[r2SCAN+rVV10//rev-vdW-DF2] CHCHCCH* dissociation to CHCHCC* + H* at the (10-15) surface of ruthenium (remark: the same calculation in rev-vdW-DF2 missed its lab check): activation barrier relative to the adsorbed reactant = 0.49 eV
[rev-vdW-DF2] breakdown of MoH(CO) already adsorbed on molybdenum (110) into MoH* and CO* (remark: this method missed its lab check): activation barrier relative to the adsorbed reactant = 0.63 eV
[optB88-vdW//rev-vdW-DF2] SiCl₃* dissociation to SiCl₂* + Cl* at the (110) surface of tungsten (remark: the same calculation in rev-vdW-DF2 missed its lab check): activation barrier relative to the adsorbed reactant = 0.10 eV
[r2SCAN+rVV10//rev-vdW-DF2] breakdown of Ir(C₂H₅)(CO)₃ already adsorbed on iridium (111) into Ir(CO)₃* and C₂H₅* (remark: the same calculation in rev-vdW-DF2 missed its lab check; a ligand is bound by another atom than usual; the barrier may be far too high, as the path may not begin at the reactant's lowest pose): activation barrier relative to the adsorbed reactant = 1.52 eV